At the r2SCAN meta-GGA level, a (100) surface slab of CsRbCaCl4 (around 8 angstroms thick, outermost calcium swapped out for cadmium) shows an ionization energy of 6.27 eV. At the r2SCAN meta-GGA level, the (100) surface plane of Cs2SnBr4I2 [I4/mmm] (slab thickness = 7.9 Å) shows an ionization energy of 6.62 eV. At the r2SCAN+rVV10 level, a sheet of Sb2STe2 [Pm] (2 layers) (remark: doubtful) shows an ionization energy of 5.34 eV. According to vdW-DF3-opt1, the (100) surface plane of KHI2 [I4/mcm] (slab thickness = 11.8 Å) has an ionization energy of 6.28 eV.